DFT results

| Formula | Symmetry | Case | Method | Remark | Result |
|---|---|---|---|---|---|
| PdCuP₂O₇ | C2, #5 | neutral Krᵢ, supercell of 33 atoms | HSE06 | not the ground state | net spin magnetic moment per cell 3 μB; maximum atom-resolved spin moment 0.812 μB |
| Hf₃Ni₄Ge₂Si₂ | Immm, #71 | - | r²SCAN | - | Debye temperature from elastic constants 449.1 K |
| MgPd₇Te₂ (magnesium palladium telluride) | I4/mmm, #139 | neutral Pdᵢ, supercell of 30 atoms | r²SCAN | - | DOS within ~0.4 eV of EF 0.454 states/eV per atom |
| Ta-W-Mo compound TaW₂Mo₄ | Cm, #8 | (010) face, 7.9 Å thick | PBEsol | - | surface energy 3.86 J/m^2 |